Calculated properties

Calculations on Al(acetylacetonate)I2/RhAl(110) (Al/Rh-terminated) (acac: acetylacetonate) with rev-vdW-DF2 (remark: an adsorbate has partly split; some starts fell apart, so it may be short-lived) yield a C-O bond length within the adsorbate of 1.29 Å and a longest Al-I bond length within the adsorbate of 3.24 Å.
With rev-vdW-DF2, we obtain for the Al(CH3CH(CH3)O)Cl2 adsorbate on a γ-TiAl(110) slab with a terminating Al layer a C-O bond length within the adsorbate of 1.47 Å and a longest Al-Cl bond length within the adsorbate of 2.35 Å.
Calculations on Al/Co-terminated CoAl(110) with adsorbed Co(CO)(NO) with rev-vdW-DF2 yield a C-O bond length within the adsorbate of 1.25 Å, a Co-N bond length within the adsorbate of 1.74 Å and a N-O bond length within the adsorbate of 1.21 Å.
With rev-vdW-DF2, we obtain for Ti(CH3CH(CH3)O)N adsorbed on N/Ti-terminated TiN(100) a C-O bond length within the adsorbate of 1.42 Å and a Ti-N bond length within the adsorbate of 1.81 Å.
Calculations on SiIOCH(CH2N(CH3)2)(CH3) adsorbed on Ni-terminated δ-Ni2Si(100) (axes b < a < c) with rev-vdW-DF2 yield a C-O bond length within the adsorbate of 1.46 Å, a O-Si bond length within the adsorbate of 1.66 Å and a Si-I bond length within the adsorbate of 2.76 Å.
Calculations on Al(C2H5)(CH3O) on Al-terminated Al3Ta(110) with rev-vdW-DF2 yield a C-O bond length within the adsorbate of 1.44 Å.
With rev-vdW-DF2, we obtain for Al(CH3CH(CH3)O)(N(CH3)2)2 adsorbed on Al-terminated Al3Ti(110) a C-O bond length within the adsorbate of 1.46 Å, a Al-N bond length within the adsorbate of 1.99 Å and a longest C-N bond length within the adsorbate of 1.48 Å.
Calculations on the Ni(CH3N(CH2)CH2CH(CH3)O) surface species on the (111) facet of Ni with rev-vdW-DF2 yield a C-O bond length within the adsorbate of 1.43 Å.
With rev-vdW-DF2, we obtain for MoCpN(CO)2 adsorbed on Mo(110) a C-O bond length within the adsorbate of 1.36 Å and a Mo-N bond length within the adsorbate of 1.99 Å.
With rev-vdW-DF2, we obtain for Co(CH2CHCH2)(CO) on Si-terminated CoSi2(111) a C-O bond length within the adsorbate of 1.19 Å.
Calculations on Ta(CO) on Si-terminated TaSi2(10-12) with rev-vdW-DF2 (remark: the surface itself rearranges) yield a C-O bond length within the adsorbate of 1.42 Å.
With rev-vdW-DF2, we obtain for TaCp(CO) adsorbed on N-terminated ε-TaN(10-11) a C-O bond length within the adsorbate of 1.36 Å.